{"formula": "Ba3O2(PO4)", "sg": "Cm", "xc": "r2SCAN shifted to the HSE06 gap", "computed onset above band gap [eV]": 0.00, "onset of direct absorption at 10 per μm [eV]": 2.44, "direct absorption at 589 nm [per μm]": 0.00, "efficiency of an ideal solar cell 0.5 μm thick by direct absorption [%]": 13.6}
{"formula": "Na2TlInS4", "sg": "P2/m, no. 10", "xc": "r2SCAN shifted to the HSE06 gap", "computed onset above band gap [eV]": 0.68, "onset of direct absorption at 10 per μm [eV]": 3.24, "direct absorption at 589 nm [per μm]": 0.61, "efficiency of an ideal solar cell 0.5 μm thick by direct absorption [%]": 14.3}